DFT (r2SCAN) predicts that RuSi (ruthenium monosilicide) [Pm3̄m] (under uniaxial tension along [210], all other stress components relaxed) has a small-strain Young's modulus of 294 GPa.

ωB97X-D3(BJ) gives the product complex of the gas-phase ligand exchange Sb(N(CH3)2)3 + AlH3 → SbH(N(CH3)2)2 + AlH2(N(CH3)2) (multiplicity: singlet) a scissile Sb–N bond distance of 2.57 angstrom, a bond order (Mayer) of the Sb–N bond broken on going from reactants to products of 0.26, a scissile Al–H bond distance of 3.17 angstrom, a bond order (Mayer) of the Al–H bond broken on going from reactants to products of 0.00, a d(Sb–H) for the bond formed by the reaction of 1.70 angstrom and a bond order (Mayer) of the Sb–H bond formed on going from reactants to products of 0.94.

hybrid DFT (HSE06) predicts that a Ga–Si defect pair (Ga_Si–Si_C) in 4H-silicon carbide [P6₃mc] (4H polytype, charge 0, spin 1/2, on the hexagonal site of Si and the quasi-cubic site of C, about Cs symmetry, nucleus: C with 3 Si at 1.85 to 1.86 Å and 1 Ga at 1.95 Å, 3.28 Å from the atom with the most spin) has a ¹³C Fermi contact term a of 6.12 MHz, a dipolar ¹³C hyperfine coupling constant T (A∥ = a_iso + 2T) of 4.63 MHz, a spin density integrated over the atom's Voronoi cell of 0.041 electrons, a s contribution to the site's PAW-sphere spin magnetisation of 0.002 electrons and an integrated p spin density inside the atomic PAW sphere of 0.022 electrons.

rev-vdW-DF2 predicts that an ordered monolayer of the aminosilane C14H16F17NSi (O-H* + R-SiMe2(NMe2) → O-SiMe2R* + HNMe2, R = 1H,1H,2H,2H-perfluorodecyl) on hydroxylated α-Al₂O₃(11̄02) (terminal OH: 4.1 per nm², bridging OH: 4.1 per nm²) (2-molecule cell, 2.74 molecules/nm²) (remark: this kind of calculation missed its lab check) has a monolayer thickness (top atom of the uncoated surface to top atom of the molecules, excluding H) of 12.5 angstrom.

LAK on r²SCAN geometries gives an O atom (bonded to 4 Zn; 3.71 Å from the defect) at interstitial H (charge +1; as a hydroxyl; nearest metals Zn at 2.3 Å, Zn at 2.3 Å, Zn at 2.5 Å, Zn at 2.6 Å and Zn at 2.6 Å) in amorphous Ga-Zn oxide (Ga:Zn = 1:5) (remark: such values missed their lab check; a learned potential made the glass; the sign means little, as η is near 1) an electric quadrupole coupling constant C_Q of the O-17 nucleus of -1.50 MHz.

PBE0-D4//rev-vdW-DF2 gives the sublimation In2(C4H7O3)2(Me)4(s) → In2(C4H7O3)2(Me)4(g) (C4H7O3 has SMILES COC(=O)C(C)[O-]) (molecular crystal, space group P21) (remark: the same calculation in rev-vdW-DF2 missed its lab check on differences between like compounds) a sublimation energy excluding zero-point and thermal contributions of 126.7 kJ mol⁻¹, a Δ_subH at 298 K of 119.6 kJ mol⁻¹ and a D4 dispersion contribution to the static sublimation energy of 127.7 kJ mol⁻¹.

DD-r²SCAN predicts that Sb incorporated on the Ga sublattice in zinc-blende gallium arsenide (total spin moment of 1 μB in the +1 charge state and 0 μB in the 0 charge state) has a ΔQ (+1/0) of 2.85 amu^½ Å and a maximum ionic displacement between the +1 and 0 charge states of 0.12 angstrom.

HSE06 on r²SCAN geometries gives a recoiling N atom in GaN (gallium nitride) [P6₃mc] (wurtzite lattice, 4 Ga nearest neighbours, simulation cell of 192 atoms at 0 K, initial velocity at roughly 3° to [0001̄] and 3° to the direction towards a bonded neighbour, along a line passing 0.1 Å from the Ga atom 1.9 Å in front, a single 74 eV recoil event) (remark: not checked against measurements; the pseudopotentials are a few % off in the closest collision) a trajectory's peak potential energy above that of the defect-free crystal of 61.55 eV.

rev-vdW-DF2 predicts that the CH₃CH(CH₃)NCCH₃–NiSi(010) adsorption system (nickel/silicon surface termination, Miller indices in the b < a < c setting) (remark: this method missed its lab check) has a formation energy taking CH₄(g), NH₃(g) and H₂(g) as reference states of 2.76 eV.

rev-vdW-DF2 gives an ordered monolayer of the thiol C6HF5S (R-SH → RS* + ½ H2, R = pentafluorophenyl) on pristine (110) face of RuAl (1-molecule cell, 2.66 molecules/nm²) (remark: not checked against measurements; r2SCAN+rVV10's magnetism here may be an artefact) a bare-substrate work function of 4.94 eV.

DFT (r2SCAN) predicts that calcium- and hafnium-codoped wurtzite AlN, with 8.33% and 8.33% of cation sites occupied, respectively ((0001) layer under equibiaxial strain of +3%, one Al₄₀Ca₄Hf₄N₄₈ special quasi-random cell, domain-wall-free polarity inversion through the h-BN-like layered structure) (remark: the same calculation in r2SCAN+rVV10 missed its lab check; real films switch at far lower fields) has an intrinsic coercive field from max. dE/dP along the path, forward switching of 19.8 MV/cm and an intrinsic coercive field for backward switching, from the steepest slope of the energy path of 19.1 MV/cm.

RPBE on r²SCAN+rVV10 geometries predicts that (001)-oriented polar orthorhombic ZrO₂ (space group Pca2_1) between short-circuited (110)-oriented molybdenum electrodes (8 cation planes thick, bcc Mo strained to fit the film, abrupt single-domain model, polarization counted from cubic fluorite, with 1/2 O removed and 1/2 N added for each outermost cation at its top interface, at the bottom electrode) (remark: the same calculation in r2SCAN+rVV10 missed its lab check; includes any change in the interface's bonding) has an n-type Schottky barrier for P away from the electrode relative to P toward it of -0.03 eV.

DFT (r2SCAN) gives As-site-doped BAs (F-43m) with 5.7×10²⁰ Te atoms per cm³ (1.56% of that sublattice) (periodic neutral impurities, r2SCAN lattice of the undoped host, spin-orbit coupling neglected) (remark: the same calculation in HSE06 missed its lab check) an EF − E_VBM of 1.527 eV, an optical m* for n-type carriers of 0.333 m₀ and a bare plasma energy of 1.54 eV.

HISS predicts that Ga replacing Hf near the interface of an amorphous HfO₂ layer on amorphous InGaZn₄O₇ (0.4 Å from interface 2 in a-HfO₂, coordinated by 7 O) (remark: one site in one model; involves a charge at which the stack's own anions bond to each other; the same calculation in HSE06 missed its lab check) has an effective correlation energy U_eff at charge state 0 of -0.90 eV.

G0W0@ωB97X-D3(BJ)//ωB97X-D3(BJ) predicts that gaseous BaCl2 (name: barium dichloride) (remark: not checked against measurements) has a binding energy of occupied level 2 counted down from the HOMO, degenerate levels counted once of 10.5 eV, a binding energy of occupied level 3 counted down from the HOMO, degenerate levels counted once of 11.0 eV and a binding energy of occupied level 4 counted down from the HOMO, degenerate levels counted once of 22.5 eV.

r²SCAN+rVV10 on rescaled rev-vdW-DF2 geometries gives one substitutional iridium atom on the molybdenum sublattice 4.6 Å below the hexagonal MoSi₂(101̄1) surface terminated by silicon (remark: the same calculation in rev-vdW-DF2 missed its lab check on pure metals) a substitutional formation energy E_form (Ir supplied by solid iridium, Mo removed to solid molybdenum) of 0.60 eV.

binary-encounter-Bethe (BEB) theory on G0W0 levels//ωB97X-D3(BJ) predicts that gaseous TeMe(NiPr2) (name: (diisopropylamido)(methyl)tellurium) (remark: not checked against measurements) has a total ionisation cross section σ_ion for 50 eV electrons of 28.6 Å², a total ionisation cross section σ_ion for 70 eV electrons of 29.6 Å², a total ionisation cross section σ_ion for 100 eV electrons of 28.2 Å², a total ionisation cross section σ_ion for 200 eV electrons of 21.8 Å², a total ionisation cross section σ_ion for 500 eV electrons of 12.5 Å² and a total ionisation cross section σ_ion for 1000 eV electrons of 7.49 Å².

PBEsol ΔSCF on r²SCAN+rVV10 geometries gives an Al atom (in AlCl2; bonded to 2 Cl, and to 2 O of the surface) of reacted AlCl3 (split into AlCl2 (on O and Zn) and Cl (on Zn)) on hydroxylated (0001) slab of wurtzite ZnO (bridging OH: 5.6 nm⁻²) (adsorption density 0.92 nm⁻²) (remark: not checked against measurements; the slab has an unscreened polarization field; other products may be lower) an Al 2p3/2 BE shift from Al with 3 bonded Cl neighbors in AlCl₃ vapor of -4.71 eV.

DFT (r2SCAN) gives an O atom (bonded to 2 Ga and 1 Zn; 2.88 Å from the defect) (the higher in coupling of 2 such) at an O vacancy with one H 4.0 Å away (charge +1; as H on metal; the missing O was bonded to 3 Ga; the metals nearest to the vacant site are Ga at 1.7 Å, Ga at 2.1 Å, Ga at 2.4 Å, Ga at 3.0 Å and Ga at 3.4 Å) in amorphous GaZnO_x (Ga/Zn = 5/1) (remark: such values missed their lab check; a learned potential made the glass; includes a lasting rearrangement of the glass) an electric quadrupole coupling constant C_Q of the O-17 nucleus of 6.10 MHz and a quadrupolar asymmetry of 0.41.

hybrid DFT (HSE06) gives a La–W defect pair (La_Zr–W_Hf) in HfZrO₄ (HZO) [Pc] (polar orthorhombic phase, Hf and Zr in alternate (001) planes, charge -2, spin 3/2, about C1 symmetry, nucleus: O with 1 Hf at 2.03 Å and 2 Zr at 2.04 to 2.15 Å, 2.85 Å from the atom with the most spin) a ¹⁷O HFC principal value Aii (lowest in magnitude) of -8.92 MHz, a principal component of A(¹⁷O) with the second-largest magnitude of -9.04 MHz, a ¹⁷O HFC principal value Aii (greatest in magnitude) of -11.9 MHz and a core-polarization contribution to the ¹⁷O isotropic hyperfine coupling constant of 0.47 MHz.

RPBE on r²SCAN geometries predicts that an extra Si atom in amorphous Zr41Si11N48 (relaxed from the largest voids, mean over sites) (remark: not checked against measurements; a learned potential made the glass; the glass settled further at some sites) has an E_sol (ref. bulk Si) of 0.52 eV.

r²SCAN molecular dynamics gives a recoiling F atom in AlF₃ (aluminum fluoride) (176-atom α-AlF₃ supercell at 0 K, 2-fold Al-coordinated recoil atom, kicked ≈3° from a bond, in towards the neighbour, 3° to the nearest bond, 124° off the c axis, b = 0.1 Å for the Al atom 1.8 Å ahead) (remark: not checked against measurements) a total formation energy of the relaxed defects left by a recoil of 56.3 eV of 5.54 eV and a total formation energy of the relaxed defects left by a recoil of 61.6 eV of 5.52 eV.

TASK gives an In dangling bond (backed by two P and one O) with Si in place of the In near the interface of Al2O3 on In-terminated InP(001) (site in InP, distance to interface 2 = 0.3 Å, lower (001) face terminated by cations, next to Al₂O₃) (remark: one site in one model; one charge is only metastable; the defect moves or rebonds away from this site; the same calculation in HSE06 missed its lab check) a thermodynamic charge-state transition energy (+1/-2) from the valence band top of InP of 1.90 eV.

transition-state theory on RPBE with PBEsol's prefactor gives a single Cu atom adsorbed at the B step edge (triangular microfacet) of Ti(0001) (remark: the same calculation in r2SCAN+rVV10 missed its lab check on barriers) a step-down hop rate per path at 25 °C of 2.8 s⁻¹, a step-down hop rate per path at 100 °C of 670 s⁻¹, a step-down hop rate per path at 250 °C of 350000 s⁻¹ and a step-down hop rate per path at 400 °C of 1.1e+07 s⁻¹.